First-principles data

We ran PBE+rVV10L+U on SbFeO3 in P4mm (remark: not the ground state) and found that its electron effective mass is 0.34 electron masses.